Compound, Space group, Case, Theory, Remark, Result
(101) face of α-cristobalite (SiO2) bearing 4.9 single silanols (≡Si–OH) per square nanometre, -, "reaction O-Si(SiCl3)Cl2* + H2O2 → O-Si(SiCl3)Cl(OOH)* + HCl (co-reactant's ligand exchange; following O-H* + Si2Cl6 → O-Si(SiCl3)Cl2* + HCl; the grafted Si is bonded to one O of the surface; SiCl3 = trichlorosilyl), periodic cell with a 1.63 nm² cross section", transition-state theory on r2SCAN+rVV10, this method missed its lab check on barriers, lg(k/s⁻¹) for passage over the barrier from the adsorbed state at 300 °C 4.9; lg(k/s⁻¹) for passage over the barrier from the adsorbed state at 400 °C 5.9
monolayer of MoS2, -, "one impact of a neutral 50 eV Ar atom, incident at 55° from the normal, on a line that passes 1.18 Å from S at the top and 1.53 Å from S at the top, slab at 0 K, depths below the host's highest atom, negative above it", r2SCAN molecular dynamics, "one trajectory, not a mean", "E_kin,slab(t = 26.5 fs) 2.24 eV; E_kin,slab(t = 27.5 fs) 3.12 eV; E_kin,slab(t = 41.7 fs) 4.20 eV; E_kin,slab(t = 58.2 fs) 9.50 eV; E_kin,slab(t = 80 fs) 9.05 eV; E_kin,slab(t = 96 fs) 6.85 eV"
ordered Mg0.75Cd0.25Te, P-43m, "silver atom occupying a magnesium lattice site (Ag_{Mg}), atomically ordered alloy, each species in equilibrium with its pure elemental phase", rev-vdW-DF2 with HSE06 band edges, not checked against measurements, defect formation enthalpy with the Fermi energy at midgap 2.09 eV; favored charge state for the Fermi level at the gap center -1 e
sinoite (disilicon dinitride oxide), -, "cobalt atom occupying a silicon lattice site (Co_{Si}), charge 0, spin 5/2, about C1 symmetry, nucleus: N with 2 Si at 1.70 to 1.71 Å and 1 Co at 1.83 Å, 1.83 Å from the atom with the most spin", r2SCAN on HSE06 geometries, -, ¹⁴N NQCC -0.58 MHz; site spin magnetisation (Voronoi-cell integration) 0.388 electrons
CF2 on the (111) surface of platinum, -, -, RPBE//rev-vdW-DF2, the same calculation in rev-vdW-DF2 missed its lab check, "energy of formation from HF(g), CH4(g) and H2(g) 2.65 eV"
C-type yttrium oxide, -, "aluminum–hafnium complex (Al_{Y}–Hf_{Y}), charge 0, spin 1/2, on the Y site with 6 O at a mean 2.28 Å and the Y site with 6 O at a mean 2.28 Å, about C1 symmetry, nucleus: Y with 6 O at 2.24 to 2.52 Å, with the most spin", DD-PBE0 on HSE06 geometries, -, site spin magnetisation (Voronoi-cell integration) 0.203 electrons
initially bare monoclinic WO3 (001) surface at a HBr coverage of 2.8 nm⁻², -, "removal of one surface atom as WO2Br2(g), lateral cell area of 1.08 nm²", RPBE//r2SCAN+rVV10, not checked against measurements; an upper bound, "removal energy at the easiest site found, with any ligands taken from the surface 0.82 eV"
Rh(acac)2(ad) + H(ad) → Rh(acac)(ad) + acacH(ad) on the (100) face of rhodium, -, "Hacac: acetylacetone (enol), acac: acetylacetonate", rev-vdW-DF2, this method puts whole depositions too far uphill, reaction energy at infinite separation of the adsorbed species -0.21 eV
pre-reaction complex of the gas-phase ligand exchange ReF6 + AlH3 → ReHF5 + AlH2F, -, doublet state, PW6B95-D3(BJ)//ωB97X-D3(BJ), not checked against measurements; strong spin-orbit coupling is left out, relative enthalpy at 298 K (vs. separated reactants) -26.9 kJ mol⁻¹
zincblende gallium arsenide, -, "gallium–zinc complex (Ga_{As}–Zn_{Ga}), charge 0, spin 1/2, about Cs symmetry, nucleus: Ga with 4 As at 2.45 to 2.46 Å, 6.16 Å from the atom with the most spin, mean of 2 alike", HSE06, probably depends on the cell's size; the isotropic part lacks core polarization, ⁶⁹Ga isotropic hyperfine coupling 11.2 MHz; Ga-69 dipolar hyperfine constant A_dip (A∥ = A_iso + 2A_dip) 6.03 MHz
the gas-phase dissociative ionization e⁻ + TaClBr4 → TaBr4 + Cl⁺ + 2 e⁻, -, -, CCSD(T)//ωB97X-D3(BJ), not checked against measurements, 0 K thermochemical limit for the reaction 16.38 eV
A-lanthanum oxide, -, "aluminum–oxygen complex (Al_{La}–O_{i}), charge -2, atom: O with 6 La at 2.44 to 2.76 Å and 8 O at 2.62 to 3.12 Å, part of the defect", r2SCAN, -, ground-state q_Bader(O) -1.34 e